BaSn (Cmcm) by a learned potential, harmonic, on a structure that the potential relaxed and DFT didn't => lowest Γ-point optical phonon frequency from a machine-learned potential (negative if imaginary) 58 1/cm, ML-potential frequency of the top Gamma-point phonon excluding the LO shift 146 1/cm, MLIP-predicted frequency of the softest cell-doubling mode (negative for an unstable mode) 29 1/cm, largest imaginary phonon frequency from a machine-learning potential (given as negative, 0 if none) 0 1/cm, highest phonon frequency from a machine-learned interatomic potential 146 1/cm, first moment of the normalised phonon DOS from a machine-learned potential 86 1/cm
Zn2WMo2O8 (Cmc21) by HSE06 => calculated band gap 2.80 eV